Simulation summary

Q: What does r²SCAN give for Rb₄Au₇Sn₂ (#166) (remark: metallic, and in good metals electrons carry most of the heat)?
A: The electronic thermal conductivity by Wiedemann Franz at 300 K is 8.3 W/(m K), the bulk over shear modulus is 3.72, the longitudinal sound speed is 2.60 km/s, the transverse sound speed is 1.16 km/s, the mean sound speed is 1.31 km/s, the Debye temperature is 125 K and the minimum lattice thermal conductivity is 0.28 W/(m K).